Simulation summary

trigonal SrYAu$_2$Zn$_2$ [P-3m1], (11-20) surface, 4.5 Å film
functional: vdW-DF2
workfunction: 3.93 eV

tetragonal Ag$_4$SnSb [P4/mmm], (110) surface, 10.5 Å film
functional: PBEsol
workfunction: 4.44 eV